Compound	Space group	System	Theory	Result
Sc₃PbC	#221	-	r²SCAN	Poisson's ratio (Voigt–Reuss–Hill average) 0.184; polycrystalline longitudinal sound velocity 5.845 km s⁻¹; isotropic aggregate V_S 3.638 km s⁻¹; Debye temperature derived from elastic moduli 448.2 K
Ba₄ScSbTa₂O₁₂	#123	+1% [110] uniaxial strain	PBEsol	N(E) within ~0.4 eV of E_F 0.128 states/eV per atom; E_strain 1.177 meV/atom; tension-positive uniaxial stress 2.574 GPa
B20 RuGe	P213	+1% biaxial strain in the (111) plane	SevenNet-0 (machine-learned potential)	volume per atom 15 A^3/atom
LuBiIn₂O₆	#164	-	PBEsol	effective mass of electrons 0.40 m_e